Crystal; Symmetry; Theory; Unscreened Drude plasma energy [eV]; Lowest of the three principal unscreened plasma energies [eV]; ħω of the lowest plasmon [eV]; Solar-weighted absorptance of an optically thick sample [%]; Daylight transmittance of a 10 nm film [%]; Width of the photon-energy range with hyperbolic dispersion [eV]
Zr2BiSb; #194; r2SCAN+rVV10; 2.34; 1.92; 16.69; 48; 30; 0.00